Q: What does DFT (r2SCAN) give for Fe3RuCoNi2 (Amm2)?
A: The mean distance from Ru to its 8 nearest neighbours is 2.518 Å.

Task: estimate the DFT-PBEsol result for Mn2RuAl5 (Imm2).
Answer: mean distance from Ru to its 8 nearest neighbours 2.538 Å

Q: What does DFT (r2SCAN) give for Sc6RuIr4 (Immm)?
A: The mean distance from Ru to its 8 nearest neighbours is 2.769 Å.